Calculations on Sc3Nb2Si3 (space group P63/mcm) with r²SCAN yield a ΔHf of -0.8 eV/atom.
Calculations on CuBiOSe (space group P4/nmm) with r²SCAN yield a ΔHf of -0.7 eV/atom.
With r2SCAN+rVV10, we obtain for Y2Cu2O3HSeS (space group R-3m) a ΔHf of -2.1 eV/atom.
Calculations on NdCo4B (space group P6/mmm) with r²SCAN yield a ΔHf of -0.1 eV/atom.
With r²SCAN, we obtain for Pd3Se2 (space group R32) a ΔHf of -0.3 eV/atom.
Calculations on ReOsPt2Ag2 (space group P2/m) with r²SCAN yield a ΔHf of -0.1 eV/atom.
Calculations on MgLa2O2Se2 (space group P4_2/nmc) with r2SCAN+rVV10 yield a ΔHf of -2.9 eV/atom.
With r²SCAN, we obtain for Pm31AsN30 (space group R-3) a ΔHf of -1.7 eV/atom.
With r2SCAN+rVV10, we obtain for BiYSe3 (space group R3m) a ΔHf of -1.3 eV/atom.
Calculations on Ca4N2Cl (space group R-3m) with r²SCAN yield a ΔHf of -1.4 eV/atom.
Calculations on GaMnGe (space group P4/nmm) with r²SCAN yield a ΔHf of -0.1 eV/atom.
Calculations on AlPt3Fe2 (space group P2/m) with r²SCAN yield a ΔHf of -0.6 eV/atom.
Calculations on Pd4B (space group Pm) with r²SCAN yield a ΔHf of -0.2 eV/atom.
Calculations on Fe11TiP8O32 (space group P-1) with r2SCAN+U yield a ΔHf of -2.2 eV/atom.
With r2SCAN+U+rVV10, we obtain for Cu13O7 (space group P-1) a ΔHf of -0.6 eV/atom.
With r²SCAN, we obtain for Sn3MgAg2Se2S6 (space group R-3m) a ΔHf of -0.6 eV/atom.